First-principles data

formula  symmetry  functional  result
Ti₃NbCN₃  P4mm  vdW-DF2  V/N 11 Å^3/atom
CaCo₂SiP  I4mm  PBEsol  basal-plane resistivity scaling figure of merit (ρ0λ) 13.78 10⁻¹⁶ Ω m²; ρλ along the c-axis 12.87 10⁻¹⁶ Ω m²; ν_VRH 0.216; isotropic aggregate VP 7.001 km s⁻¹; polycrystalline transverse sound velocity 4.213 km s⁻¹; θD from the mean sound velocity 577.0 K